Computed values

With r²SCAN+rVV10 on r²SCAN geometries, we obtain for one impact of a neutral 15 eV Ar atom on amorphous SiO2 with 4.1 Si-CH3 per nm² (incident along the normal, on a line that passes 0.98 Å from H 1.2 Å above the top and 1.54 Å from H 1.4 Å above the top, slab at 0 K) (remark: not checked against measurements; a longer run might end differently; one trajectory, not a mean; a learned potential made the glass; too near zero to tell its sign) a lasting energy change (of the relaxed slab holding the Ar and whatever left it, at rest, over the untouched slab and the free projectile) of 0.03 eV. Calculations on InGaZnO4 (R3m) with Tl on 6.25% of the Zn sites (7.7×10²⁰ cm⁻³) (crystal with Ga and Zn in separate layers, periodic array of neutral dopants, at the undoped r2SCAN lattice, no spin-orbit coupling) with r2SCAN (remark: not checked against measurements; the mass is rough, as the band is strongly mixed) yield a band velocity relative to the undoped band's (corrected for the array's band folding, at the Fermi surface) of 0.90. With HSE06 on r²SCAN geometries, we obtain for an O atom (bonded to 2 In and 1 Ga; 3.88 Å from the defect) at two interstitial H from a split H2 (charge 0; as one H on metal and a hydroxyl; the metals nearest to either H are Zn at 1.7 Å, Zn at 1.7 Å, Zn at 2.3 Å, Ga at 2.4 Å and Ga at 2.6 Å) in low-density a-InGaZnO4 model with ρ = 5.53 g·cm⁻³ (remark: such values missed their lab check; a learned potential made the glass) a quadrupole coupling C_Q of ¹⁷O of 6.11 MHz. With optB88-vdW//rev-vdW-DF2, we obtain for NH2 on Si-terminated tetragonal WSi2(112) with 7.2 preadsorbed N atoms per nm² (1.24 nm² cell) (remark: the same calculation in rev-vdW-DF2 missed its lab check on clean surfaces; the surface itself rearranges) a formation energy (against NH3(g) and H2(g)) of -1.22 eV and a change in adsorption energy from the clean surface (positive if weaker) of -0.11 eV. With HSE06-D3(BJ)//r²SCAN+rVV10, we obtain for the etch step (*C)3CH + Cl(g) → (*C)3C• + HCl(g) (Cl• taking H) on diamond(111), with one H on each top C atom (0.88 nm² cell) (remark: not checked against measurements; without the halogen atom's spin-orbit coupling) a reaction energy (from the separated reactants to the separated products) of -0.10 eV. With binary-encounter-Bethe (BEB) theory on Hartree-Fock orbitals with an ωB97M-V threshold, we obtain for gaseous Zr(OMe)4(NHMe2) (name: (dimethylamine)tetramethoxozirconium) (remark: not checked against measurements) an electron-impact ionization rate coefficient (Maxwellian electrons, kT = 2 eV) of 6.3e-16 m³/s, an electron-impact ionization rate coefficient (Maxwellian electrons, kT = 3 eV) of 5e-15 m³/s, an electron-impact ionization rate coefficient (Maxwellian electrons, kT = 5 eV) of 3.4e-14 m³/s and an electron-impact ionization rate coefficient (Maxwellian electrons, kT = 10 eV) of 1.9e-13 m³/s. Calculations on diamond (Fd-3m structure) in which aluminum substitutes for 1.56% of the carbon atoms (2.8×10²¹ impurities per cubic centimeter) (periodic array of neutral dopants, at the undoped r2SCAN lattice, no spin-orbit coupling) with TASK on r²SCAN geometries (remark: not checked against measurements) yield a theoretical band gap of the undoped host of 4.302 eV. Calculations on an antiparallel CaBr2 bilayer (CdI2 structure type) for the AbC AcB-to-AbC BaC sliding transition (sites lettered from the bottom, anions in capitals) with LDA (remark: not checked against measurements; the LDA lacks long-range dispersion) yield an interlayer binding energy of 6.86 meV/Å².